* Co₂Sr₂GeSi (P4mm): vdW-DF2 reflectance at 589 nm 39.82 %, refractive index at 589 nm 2.037, extinction coefficient at 589 nm 2.078, refractive index at 193 nm 1.514, extinction coefficient at 193 nm 1.386
* Ag₂KRbCl₆ (P-1), at 4 GPa: r2SCAN reflectance at 589 nm 9.794 %, refractive index at 589 nm 1.160, extinction coefficient at 589 nm 0.692, refractive index at 193 nm 2.059, extinction coefficient at 193 nm 0.240
* PdTiGe (Pnma), -1.5% biaxial strain in the (100) plane, other dimensions held: r2SCAN reflectance at 589 nm 55.49 %, refractive index at 589 nm 3.331, extinction coefficient at 589 nm 3.343, refractive index at 193 nm 1.659, extinction coefficient at 193 nm 1.965
* tungsten telluride (WTe₂) (Cmce): TPSS reflectance at 589 nm 53.93 %, refractive index at 589 nm 3.026, extinction coefficient at 589 nm 3.172, refractive index at 193 nm 1.858, extinction coefficient at 193 nm 2.014
* copper cadmium tin selenide (Cu₂CdSnSe₄) (C2): r2SCAN+rVV10 reflectance at 589 nm 41.77 %, refractive index at 589 nm 2.697, extinction coefficient at 589 nm 2.204, refractive index at 193 nm 1.346, extinction coefficient at 193 nm 1.980
* W₅Ta₄Hf (P4/mmm): r2SCAN reflectance at 589 nm 47.85 %, refractive index at 193 nm 1.689
* cadmium pyroarsenate (Cd₂As₂O₇) (P-1): HSE06+BSE reflectance at 589 nm 10.12 %, refractive index at 589 nm 1.933
* CuAu-ordered CuInS2 (P-4m2), -0.5% uniaxial strain along [110]: PBEsol reflectance at 589 nm 26.52 %, refractive index at 589 nm 2.851, extinction coefficient at 589 nm 0.831, refractive index at 193 nm 1.809, extinction coefficient at 193 nm 1.784; vs experimental value: unstrained CuInS2 (chalcopyrite, I-42d): refractive index 2.6
* AlGa₃NAs₃ (R3m): LAK reflectance at 589 nm 27.68 %, refractive index at 589 nm 3.185, extinction coefficient at 589 nm 0.317, refractive index at 193 nm 1.756, extinction coefficient at 193 nm 2.473
* chromium gallium carbide MAX phase, -1% biaxial strain in the (0001) plane: r2SCAN reflectance at 589 nm 47.79 %, refractive index at 589 nm 4.162, extinction coefficient at 589 nm 2.288, refractive index at 193 nm 1.891, extinction coefficient at 193 nm 3.457
* Ga4PAsSb2 (Amm2), at 1 GPa: PBEsol reflectance at 589 nm 41.21 %, refractive index at 589 nm 4.243, extinction coefficient at 589 nm 1.175, refractive index at 193 nm 0.920, extinction coefficient at 193 nm 2.508
* CsAgBr2I (I4/mmm): r2SCAN reflectance at 589 nm 19.69 %, refractive index at 589 nm 0.706, extinction coefficient at 589 nm 0.779, refractive index at 193 nm 2.149, extinction coefficient at 193 nm 0.567